Within HSE06 on r²SCAN geometries, an O atom (neighbours Ga at 1.89 Å (which has 4 O), Ga at 1.91 Å (3 O), In at 2.12 Å (5 O); 3.04 Å from the defect) at an O vacancy (charge +1; the missing O was bonded to 1 Ga and 2 Zn; nearest metals Ga at 1.6 Å, Zn at 1.9 Å, Ga at 3.0 Å, Zn at 3.2 Å and Ga at 3.7 Å) in a-InGaZnO4 (low density, 5.53 g/cc) (remark: a learned potential made the glass; this form is never the stable one in HSE06) is found to have a s-orbital spin population in the atom's PAW sphere of 0.005 electrons and a p-electron spin moment of the atom within its PAW sphere of 0.046 electrons.